crystal & system & functional & remark & result \\
\hline
perovskite-type SrTiO3 & (110) film clamped to the lattice of CaRuO3, space group Imm2 & r²SCAN+rVV10 & not checked against measurements & avg. bond distance for Sr 2.701 Å; minimum bond length around Sr 2.563 Å; effective coordination number of Sr 11.3; Δr_max(Sr) from the ideal site 0.02 Å; avg. bond distance for Ti 1.937 Å; minimum bond length around Ti 1.919 Å \\
Ruddlesden-Popper-type Sr5Ti4O13 & (001) film clamped to the lattice of SrRuO3, space group Ccc2 & r²SCAN+rVV10 & not checked against measurements; its symmetry isn't settled & avg. bond distance for Sr 2.718 Å; minimum bond length around Sr 2.471 Å; effective coordination number of Sr 10.6; Δr_max(Sr) from the ideal site 0.03 Å; avg. bond distance for Ti 1.953 Å; minimum bond length around Ti 1.930 Å \\
(Ga, Ta) co-doped SrTiO3 perovskite (1 Ga and 1 Ta on Ti sites per 4 f.u.) & lowest-energy configuration found, zero stress, space group P4 & r²SCAN+rVV10 & not checked against measurements & avg. bond distance for Sr 2.723 Å; minimum bond length around Sr 2.628 Å; effective coordination number of Sr 10.9; Δr_max(Sr) from the ideal site 0.16 Å; avg. bond distance for Ta 1.977 Å; minimum bond length around Ta 1.956 Å \\
perovskite SrTiO3 with 1 Al for Ti and 1 F for O in 4 formula units & lowest arrangement found, stress-free, space group P4 & r²SCAN+rVV10 & not checked against measurements & avg. bond distance for Sr 2.725 Å; minimum bond length around Sr 2.631 Å; effective coordination number of Sr 11.6; Δr_max(Sr) from the ideal site 0.13 Å; avg. bond distance for Ti 1.940 Å; minimum bond length around Ti 1.812 Å \\
(Sc, Ta) co-doped SrTiO3 perovskite (1 Sc and 1 Ta on Ti sites per 4 f.u.) & lowest-energy configuration found, zero stress, space group P1 & r²SCAN+rVV10 & not checked against measurements; its symmetry isn't settled & avg. bond distance for Sr 2.734 Å; minimum bond length around Sr 2.554 Å; effective coordination number of Sr 10.5; Δr_max(Sr) from the ideal site 0.10 Å; avg. bond distance for Ti 1.953 Å; minimum bond length around Ti 1.889 Å \\
perovskite-type SrTiO3/BaTiO3 superlattice with (110) interfaces & alternating 2 and 2 cation planes, zero stress, space group Pc & r²SCAN+rVV10 & not checked against measurements & avg. bond distance for Sr 2.763 Å; minimum bond length around Sr 2.691 Å; effective coordination number of Sr 11.8; Δr_max(Sr) from the ideal site 0.11 Å; avg. bond distance for Ba 2.813 Å; minimum bond length around Ba 2.748 Å \\
perovskite-type SrTiO3 with 2 Y on the Ti sublattice and 1 vacancy on the O sublattice per 4 formula units & unstressed, most stable arrangement identified, Pm space group & r²SCAN+rVV10 & not checked against measurements & avg. bond distance for Sr 2.596 Å; minimum bond length around Sr 2.416 Å; effective coordination number of Sr 6.2; Δr_max(Sr) from the ideal site 0.29 Å; avg. bond distance for Ti 1.907 Å; minimum bond length around Ti 1.886 Å \\
perovskite cell of 4 SrTiO3 units with 1 of its titanium atoms replaced by hafnium & epitaxial (001) film, 0% in-plane biaxial strain, P1 symmetry & r²SCAN+rVV10 & not checked against measurements; for one orientation of the dopants & avg. bond distance for Sr 2.742 Å; minimum bond length around Sr 2.553 Å; effective coordination number of Sr 10.7; Δr_max(Sr) from the ideal site 0.11 Å; avg. bond distance for Hf 2.057 Å; minimum bond length around Hf 2.044 Å \\
perovskite cell of 8 SrTiO3 units with 4 of its strontium atoms replaced by calcium & one quasi-random cell, (001) film at +2% biaxial strain, space group Pm & r²SCAN+rVV10 & not checked against measurements; for one orientation of the dopants & avg. bond distance for Sr 2.692 Å; minimum bond length around Sr 2.472 Å; effective coordination number of Sr 10.2; Δr_max(Sr) from the ideal site 0.18 Å; avg. bond distance for Ca 2.508 Å; minimum bond length around Ca 2.355 Å \\